Simulation summary

r²SCAN+rVV10 run on tetragonal LaInSb2 (P4/mmm, No. 123) finished: real part of the dielectric constant at a wavelength of 633 nm = -9.5, imaginary permittivity ε″ at 633 nm = 11
r2SCAN meta-GGA run on orthorhombic Ca3ZnAl (Cmcm, No. 63) (remark: metallic, and in good metals electrons carry most of the heat) finished: bulk modulus divided by modulus of rigidity = 1.62, longitudinal elastic wave velocity (v_l) = 4.63 km/s, transverse sound velocity = 2.70 km/s, mean sound velocity v_m = 2.99 km/s, Debye temperature T_D = 291 K, minimum lattice thermal conductivity κ_min = 0.60 W/m·K
r2SCAN meta-GGA run on YNi4As2 (R-3m) finished: abs. cross section per particle volume (small sphere in water, 400–700 nm) = 22 μm²/μm³, abs. cross section per particle volume (small sphere in water, 700–1350 nm) = 6.7 μm²/μm³
r2SCAN meta-GGA run on Ti2Ni2SnSb (I-42d) finished: abs. cross section per particle volume (small sphere in water, 400–700 nm) = 9.5 μm²/μm³, abs. cross section per particle volume (small sphere in water, 700–1350 nm) = 1.5 μm²/μm³
r²SCAN+rVV10 run on orthorhombic C3H10N2TeZn (Pbcm, No. 57) finished: N 2p electron count per atom (filled states) = 4.1, normalized first moment of the occupied N 2p projected density of states about the VBM = -6.14 eV, H 1s electron count per atom (filled states) = 0.6, normalized first moment of the occupied H 1s projected density of states about the VBM = -6.32 eV, Zn 3d electron count per atom (filled states) = 10, normalized first moment of the occupied Zn 3d projected density of states about the VBM = -5.73 eV
r²SCAN+U run on trigonal Sr3CoTi2O9 (P-3m1, No. 164) finished: hole eff. mass (ab plane) = 1.9 m0, hole effective mass along the c axis = 1.9 m0
r2SCAN meta-GGA run on orthorhombic Y3Mg2AgAu3 (Amm2, No. 38) (remark: metallic, and in good metals electrons carry most of the heat) finished: bulk modulus divided by modulus of rigidity = 3.24, longitudinal elastic wave velocity (v_l) = 3.72 km/s, transverse sound velocity = 1.74 km/s, mean sound velocity v_m = 1.96 km/s, Debye temperature T_D = 208 K, minimum lattice thermal conductivity κ_min = 0.51 W/m·K
r²SCAN+rVV10 run on monoclinic In2GeTe6 (C2/c, No. 15) finished: C44 = 12.6 GPa, C55 = 13.9 GPa, C66 = 13.9 GPa, C15 = 9.5 GPa, C25 = 3.2 GPa, C35 = 8.4 GPa
r²SCAN shifted to the HSE06 gap run on orthorhombic Sr4NF5 (Immm, No. 71) finished: photon energy at which the direct absorption coefficient reaches 1 μm⁻¹ = 2.93 eV, calculated optical absorption onset relative to E_g = 0.20 eV, photon energy at which the direct absorption coefficient reaches 10 μm⁻¹ = 4.27 eV, 589 nm absorption coefficient due to k-conserving transitions = 0.00 per μm, ideal PCE at 0.5 μm absorber thickness (direct transitions only) = 4.9 %
r2SCAN meta-GGA run on rhombohedral Sc3Cu2Zn7 (R-3m, No. 166) finished: abs. cross section per particle volume (small sphere in water, 400–700 nm) = 24 μm²/μm³, abs. cross section per particle volume (small sphere in water, 700–1350 nm) = 4.7 μm²/μm³
r2SCAN meta-GGA run on tetragonal ZrAl (P4/mmm, No. 123) finished: abs. cross section per particle volume (small sphere in water, 400–700 nm) = 15 μm²/μm³, abs. cross section per particle volume (small sphere in water, 700–1350 nm) = 7.2 μm²/μm³
r2SCAN meta-GGA run on tetragonal Y2MgSn9 (P4/mmm, No. 123) finished: reflectivity at 450 nm = 75 %, reflectivity at 550 nm = 78 %, reflectivity at 633 nm = 81 %, reflectivity at 650 nm = 81 %